Simulation summary

* all-amorphous HfO2-on-SiO2 stack, added Ti atom (bonded to 6 O at 1.78 to 2.27 Å; 0.4 Å into the amorphous HfO2 from the interface) at Ti on Hf's site (charge 0; 0.4 Å into the amorphous HfO2 from the interface) in a stack: HSE06 (remark: one small model of the interface) ground-state IAO charge of Ti 1.59 e